Computed values

r2SCAN+U+rVV10 run on Ni(OH)F [R3m, no. 160] finished: minimum O–H interatomic distance = 0.97 angstrom, minimum H–F interatomic distance = 1.71 angstrom, minimum Ni–O interatomic distance = 1.99 angstrom
r2SCAN+rVV10 run on BaCd2P2 [P-3m1, no. 164], neutral P vacancy defect, P-rich conditions finished: unrelaxed defect formation energy = 3.09 eV, ΔM_tot = 1 μ_B
r²SCAN run on YCu2O4 [I41/a, no. 88], (211) face, Cu-terminated, with O beneath finished: work function φ = 4.98 eV
HSE06 run on Li4SeO5 [C2/c, no. 15], (100) face, Li-terminated, with O and Li beneath, from the bulk band edges finished: ionization energy = 6.71 eV